With r²SCAN+rVV10, we obtain for monoclinic HgZnCr2O8 in Pm a volume of 13 Å³/atom.
With DFT-PBEsol, we obtain for orthorhombic SrMg4Zn in Cmcm a resistivity at 300 K of a square wire 8 nm wide of 16.6 μΩ cm.
Calculations on RbAu3Te2 in P-3m1 with hybrid DFT (HSE06) yield a calculated least direct gap of 2.69 eV.
With PBEsol, harmonic, we obtain for orthorhombic RbAc2CuTeSe3 in Cmcm a top of the phonon spectrum by PBEsol of 185 cm⁻¹, a most imaginary phonon (negative, or 0 if there is none) by PBEsol of 0 cm⁻¹, a lowest optical phonon at Γ (negative if imaginary) by PBEsol of 10 cm⁻¹, a mean frequency of Rb's vibrations by PBEsol of 67 cm⁻¹ and a mean force constant of Rb by PBEsol of 24 N/m.
Calculations on monoclinic phospham in Cc with hybrid DFT (HSE06) yield a calculated least direct gap of 6.63 eV.
Calculations on hexagonal strontium digallide in P6/mmm with DFT (r2SCAN) yield a formation energy of -0.6 eV/atom.
Calculations on hexagonal KZnSb in P-6m2 with r²SCAN with spin-orbit coupling yield a band gap by r2SCAN with spin-orbit coupling of 0.74 eV and a topological band gap by r2SCAN of 0.00 eV.
Calculations on Zr4NbZn3 in Im-3m with DFT (r2SCAN) yield a calculated band gap of 0.0 eV.
Calculations on orthorhombic BaCuSbSe3 in Cmcm with hybrid DFT (HSE06) yield a magnetic moment of 0.0 μB/atom.
With DFT (r2SCAN), we obtain for Al3PS3 in Pm a volume of 21 Å³/atom.
With PBEsol, harmonic, we obtain for trigonal MgBe2N2 in P-3m1 a lowest optical phonon at Γ (negative if imaginary) by PBEsol of 323 cm⁻¹, a highest phonon at Γ without the LO shift by PBEsol of 794 cm⁻¹, a lowest phonon among the waves that double the cell (negative if imaginary) by PBEsol of 211 cm⁻¹, a most imaginary phonon (negative, or 0 if there is none) by PBEsol of 0 cm⁻¹, a top of the phonon spectrum by PBEsol of 950 cm⁻¹ and a mean phonon frequency by PBEsol of 553 cm⁻¹.
Calculations on orthorhombic lithium carbonate in Cmc21 with DFT (r2SCAN) yield an electronic permittivity of 2.40, a lowest optical vibration at Γ of 100 cm⁻¹, a highest vibration at Γ, with the longitudinal shift of 1634 cm⁻¹ and a mean frequency of the polar vibrations of 308 cm⁻¹.